| Crystal | Symmetry | System | Theory | Remark | Result |
|---|---|---|---|---|---|
| glassy Si2N2O | - | reaction Si-O + HF → Si-F + H-O of one molecule with one Si-O bond, reactant complex, for one Si–O bond (1.63 Å, Si–O–Si angle 122°) chosen for a low-lying TS, with 3 O and 1 N around the attacked Si and 2 Si around the leaving O | r2SCAN+rVV10 | a learned potential made the glass | atoms-in-molecules (AIM) charge on the Si undergoing attack 3.19 e; leaving O Bader charge -1.62 e; AIM charge on the fluorine atom from the reactant molecule -0.80 e; AIM charge on the hydrogen atom being transferred 0.76 e |
| a 2-atom Ag cluster on Mo(110) | - | lowest form found, unreacted with the surface | RPBE | the same calculation in r2SCAN+rVV10 missed its lab check | energy per atom to break the cluster up completely into isolated adatoms on the surface 0.02 eV; detachment energy of one atom to an isolated adatom 0.04 eV; E_f/atom, referenced to the bulk metal -0.26 eV; Eb/n relative to isolated gas-phase atoms (positive = bound) 2.28 eV |
| LiF (100) surface | - | reaction Li* + F* + Ga(NMe2)3(g) → Li vacancy + Li(NMe2)(g) + GaF(NMe2)2(g) at a top Li atom (originally bonded to 5 F), surface unit cell of 1.18 nm² | RPBE//r2SCAN+rVV10 | r2SCAN+rVV10 missed its lab check on which materials etch | overall energy of reaction per atom etched 4.02 eV |
| hydroxylated (0001) slab of wurtzite ZnO (bridging OH: 5.6 nm⁻²) | - | Cl atom (in Cl3Si; bonded to Si; one of 3 alike) of reacted SiCl4 (split into Cl3Si (on O) and Cl (on Zn)), surface concentration Γ = 0.92 nm⁻² | r2SCAN on r2SCAN+rVV10 geometries | the slab has an unscreened polarization field; other products may be lower | net Bader charge of the chlorine atom in the ground state -0.76 e; q_Bader(Cl) with the core hole (hole charge included) 0.01 e; increase in the adsorbate's Bader electron population with the core hole (an overestimate of the charge transfer) 0.15; initial-state ΔBE(Cl 2p3/2) range across like atoms (max − min) 0.36 eV |
| amorphous InGaZnO4 | - | Zn atom (bonded to 4 O; 3.76 Å from the defect) at interstitial H (charge -1; as a hydroxyl; nearest metals Zn at 2.3 Å, In at 2.4 Å, Zn at 2.4 Å, Zn at 2.5 Å and Zn at 2.8 Å) | HSE06 on r2SCAN geometries | such values missed their lab check; a learned potential made the glass; it may ionize in a larger cell; metals trap two of the electrons, and in HSE06 such forms are almost never as stable as charge +1; includes a lasting rearrangement of the glass; the sign means little, as η is near 1 | ⁶⁷Zn C_Q -25.9 MHz |
| Co_i in amorphous HfSiO4 | - | EF = E_CBM − Eg/2 | DFT-r2SCAN | not checked against measurements; a learned potential made the glass | lowest-energy charge state 2 e |
| Si–N bond cleavage in Si(NH2)F2-NHSiH3 (silicon nitride cluster model) via acid hydrolysis with aqueous H3O⁺ | - | plus 3 explicit H2O, etchant conc. 1 M, proceeding associatively | ωB97M-V/SMD//B3LYP-D4 | this method missed its lab check; probably overstates the barrier, as another protonated group would leave first; ωB97M-V's Si-N barriers are far below those from measured etch rates | ΔE‡_elec(gas) contribution to ΔG‡ (25 °C) 39.6 kJ/mol; implicit-solvent correction to the activation free energy at 25 °C 11.1 kJ/mol; ZPE part of the Gibbs barrier (25 °C) -7.3 kJ/mol; thermal enthalpy correction to ΔG‡ (excluding ZPE) at 25 °C -0.4 kJ/mol; entropic contribution (−TΔS‡) to the Gibbs free energy of activation at 25 °C -0.5 kJ/mol |
| cubic aluminum | Fm-3m, No. 225 | random substitution of aluminum by phosphorus, c = 5.8/100 per lattice site, no phonons, direction-averaged | LDA + Kubo-Greenwood on PBEsol geometries | not checked against measurements | residual (zero-temperature) resistivity 11.3 uOhm cm; residual resistivity per unit defect concentration 2.0 μΩ cm per % of sites |
| diamond-cubic Ge (Fd-3m) with 3.12% of its atoms replaced by Sb (1.4×10²¹ cm⁻³) | - | non-SOC calculation, ordered array of neutral impurities, host at its undoped r2SCAN lattice constants, conduction band edge defined at L | DFT-r2SCAN | the same calculation in HSE06 missed its lab check; the band edge that is followed isn't the host's outermost in this method | calculated doping-induced change in the separation of the host-like conduction and valence band edges 0.008 eV |
| Ru(0001), with a quarter layer of O in hcp hollows (2×2) | - | Br atom (bonded to Hf) of intact adsorbed HfBr4, coverage 0.99 per nm² | r2SCAN on r2SCAN+rVV10 geometries | partly dissociated, with a bond stretched by over 18%; a bond of the surface opens | net Bader charge of the bromine atom in the ground state -0.57 e; q_Bader(Br) with the core hole (hole charge included) 0.05 e; increase in the adsorbate's Bader electron population with the core hole (an overestimate of the charge transfer) 0.74 |
| substrate-free brookite-type TiO2 film ((100) orientation, 6 cation layers) | - | indexed with a = 9.2 Å, b = 5.4 Å, c = 5.1 Å, O adatoms in a peroxo configuration, 1 per 28 Å² cell on each face | r2SCAN+rVV10 | not checked against measurements; these methods wrongly put other TiO2 phases below rutile | energy relative to bulk rutile (P42/mnm) and isolated O2 at 0 K 447.4 meV per cation; total energy of the uncleaved crystal relative to that of bulk rutile (space group P42/mnm) -15.8 meV per cation |
| alpha-germanium selenide | - | Ni in an interstitial position | DFT-HSE06 | - | nearest-neighbor Ni-Ge distance (charge state +2) 2.35 angstrom; nearest-neighbor Ni-Ge distance (charge state +1) 2.31 angstrom; nearest-neighbor Ni-Ge distance (charge state 0) 2.28 angstrom |